transition-state theory on ωB97M-V//r²SCAN+rVV10 run on SiO2(101) (α-cristobalite, NH2 coverage 4.9 nm⁻²), reaction Ru(tmm)(CO)3 → Ru(tmm)(CO)2* + CO (Ru(tmm)(CO)3 = tricarbonyl(trimethylenemethane)ruthenium), A = 1.63 nm², P = 10 Pa (remark: r2SCAN+rVV10 missed its lab check on sticking probabilities; a lower path may exist; the slab has a lower form; the surface is metastable, as it has a lower form) finished: Arrhenius activation energy of the reaction from the adsorbed state at 250 °C = 1.51 eV, log10 of the forward rate constant from the adsorbed state (s⁻¹) at 250 °C = -1.5, common logarithm of the rate coefficient for the reverse process (per second) at 250 °C = 4.0, log10 of the reactive sticking coefficient at 250 °C = -13.8
r²SCAN+rVV10 run on bare amorphous Al2O3 surface, reaction HfCl4 → HfCl3* + Cl* at a full inhibitor layer of aniline (bound by aniline → C6H6N* + H*; 2.7 per nm²), lateral cell area: 1.11 nm² (remark: not checked against measurements; one patch of a glass that a learned potential made) finished: TS energy relative to separated reactants = 0.62 eV, activation barrier from the adsorbed state = 1.86 eV, transition-state energy difference between the inhibited and uninhibited surfaces (inhibited − uninhibited, each at its best site) = 3.23 eV
transition-state theory on optB88-vdW//r²SCAN+rVV10 run on bare W(110), bis(acetylacetonato)dioxomolybdenum adsorbed on a full inhibitor layer of (dimethylamino)trimethylsilane (bound by SiMe3(NMe2) → SiC5H14N* + ½ H2; 2.0 per nm²), less one molecule per cell,, 1.48 nm² cell (remark: not checked against measurements; with estimated vibrations) finished: Arrhenius E_des for intact molecular desorption at 250 °C = 4.85 eV, log10 k_des (k_des in s⁻¹) for desorption of the intact molecule at 150 °C = -34.9, log10 k_des (k_des in s⁻¹) for desorption of the intact molecule at 250 °C = -23.8, log10 k_des (k_des in s⁻¹) for desorption of the intact molecule at 350 °C = -16.3
transition-state theory on ωB97M-V//r²SCAN+rVV10 run on amorphous HfO2 with 6.7 OH per nm², reaction O-H* + HfCp(OMe)3 → O-Hf(C5H5)(OMe)2* + MeOH (HfCp(OMe)3 = (cyclopentadienyl)trimethoxohafnium) at a full inhibitor layer of acetic acid (bound by AcOH + OH* → C2H3O2* + H2O; 6.7 per nm²), less one molecule per cell,, 1.19 nm² cell, gas at 10 Pa (remark: not checked against measurements; a spectator ligand has slipped on or left its metal; an unconfirmed saddle; one patch of a glass that a learned potential made; other bonds change too; with estimated vibrations) finished: Arrhenius activation energy of the reaction from the adsorbed state at 250 °C = 0.50 eV, log10 of the forward rate constant from the adsorbed state (s⁻¹) at 250 °C = 2.2, common logarithm of the rate coefficient for the reverse process (per second) at 250 °C = 7.9, log10 of the reactive sticking coefficient at 250 °C = -7.0
transition-state theory on r²SCAN+rVV10 run on clean Ru(0001), bis(ethylcyclopentadienyl)ruthenium adsorbed on a full inhibitor layer of phenol (bound by phenol → C6H5O* + ½ H2; 2.5 per nm²), A = 1.57 nm², P = 10 Pa (remark: not checked against measurements; with estimated vibrations) finished: lg θ_eq for molecular adsorption at 250 °C, with no reactions considered = -6.0
transition-state theory on optB88-vdW//r²SCAN+rVV10 run on clean Mo(110), reaction [C4H9S]* + MoO2(acac)2 → acac* + [C4H9S]MoO2(acac) (MoO2(acac)2 = bis(acetylacetonato)dioxomolybdenum) at a full inhibitor layer of butanethiol (bound by BuSH → C4H9S* + ½ H2; 5.9 per nm²), less one molecule per cell,, A = 1.54 nm², P = 10 Pa (remark: not checked against measurements; from a constrained structure, not a true saddle; the top may be a constrained point on the way into the layer; with estimated vibrations) finished: log10 of the forward rate constant from the adsorbed state (s⁻¹) at 250 °C = -18.7
transition-state theory on rev-vdW-DF2//r²SCAN+rVV10 run on Si(100)-(2×1), with one NH2 and one H on each dimer, and every NH2 on the same side of the row, HfCl4 adsorbed, 1.18 nm² cell, gas at 10 Pa (remark: not checked against measurements) finished: lg θ_eq for molecular adsorption at 250 °C, with no reactions considered = -0.4
ωB97M-V//r²SCAN+rVV10 run on a-Si3N4 with 4.3 NH2/nm² and 4.3 NH/nm², reaction Si(NCO)4 → SiC4N4O4* (in which the surface's Si-N bond parts), lateral cell area: 1.16 nm² (remark: not checked against measurements; its edge-sharing tetrahedra may be unusually reactive; one patch of a glass that a learned potential made; the reference surface relaxed to a lower form; the slab has a lower form; the surface rearranged as it relaxed) finished: reaction energy with the products still adsorbed, referenced to the separated reactants = -2.02 eV